formula	symmetry	system	method	remark	result
CInNb2	R3m, No. 160	-	PET-OMat-S (machine-learned potential)	-	lowest optical phonon at the zone centre (negative if imaginary) 85.51 cm⁻¹
AsMg2N3	Cmc2_1, No. 36	-	LDA	-	lowest optical phonon at the zone centre (negative if imaginary) 183.0 cm⁻¹
GeSi2	P-3m1, No. 164	(0001) in-plane biaxial strain of -1.5%	r2SCAN	-	lowest optical phonon at the zone centre (negative if imaginary) 81.36 cm⁻¹; mean lattice thermal conductivity at 300 K 81.31 W/(m K); lattice thermal conductivity across the c axis at 300 K 89.96 W/(m K); lattice thermal conductivity along the c axis at 300 K 63.99 W/(m K); mean lattice thermal conductivity at 300 K with a single isotope of each element 95.25 W/(m K)
Pt2RuZn	P4/mmm, No. 123	-	PBEsol	-	lowest optical phonon at the zone centre (negative if imaginary) 98.76 cm⁻¹; resistivity from phonons at 300 K (in the basal plane) 16.79 μΩ cm; resistivity from phonons at 300 K (along c) 15.39 μΩ cm; electron-phonon coupling constant λ 0.436; electrons' mean free path at 300 K 4.928 nm
AlFeLa2O6	I4/m, No. 87	+3% (001) biaxial strain, out-of-plane dimension fixed	SevenNet-0 (machine-learned potential)	not the ground state	lowest optical phonon at the zone centre (negative if imaginary) -121.0 cm⁻¹
CoNbSi2	P4/nmm, No. 129	-	HSE06	-	lowest optical phonon at the zone centre (negative if imaginary) 147.0 cm⁻¹
AlCuIrPd	F-43m, No. 216	-	PET-OMat-S (machine-learned potential)	-	lowest optical phonon at the zone centre (negative if imaginary) 148.0 cm⁻¹
PbSiSn2	I-42d, No. 122	-2% axial strain in the [110] direction	MACE-MPA-0 (machine-learned potential)	-	lowest optical phonon at the zone centre (negative if imaginary) 21.39 cm⁻¹
InZr2	I4/mmm, No. 139	-	SG4	-	lowest optical phonon at the zone centre (negative if imaginary) 109.0 cm⁻¹
BiInMg	F-43m, No. 216	-	WC	-	lowest optical phonon at the zone centre (negative if imaginary) 65.48 cm⁻¹
AgTi2	I4/mmm, No. 139	+2% [100] uniaxial strain, lateral dimensions fixed	PBEsol	-	lowest optical phonon at the zone centre (negative if imaginary) 127.9 cm⁻¹
Ga5As4Bi	Imm2	-	r2SCAN	-	lowest optical phonon at the zone centre (negative if imaginary) 41.06 cm⁻¹